crystal	space group	system	functional	result	experimental value
Ni3Cu2Al5	P4/mmm	-	PBE	lowest optical phonon frequency at Γ (imaginary shown as negative) 87.98 cm⁻¹	-
(11-20)-oriented O2-type lithium cobalt oxide surface	-	5.6 Å thick	PBEsol	work function 4.58 eV	LiCoO2 (R-3m): work function = 4.36 eV (p-type)
tetragonal Tc2ThSi2	I4/mmm	lanthanum substituting for thorium, biaxially strained by +1.6% in the ordered crystal's own (001) plane, 1 out of 5	r2SCAN	ΔE_sub 0.41 eV	-
YAlO3	R-3c	(11-20) surface, 7.9 Å film	r2SCAN	computed E_gap 4.65 eV	-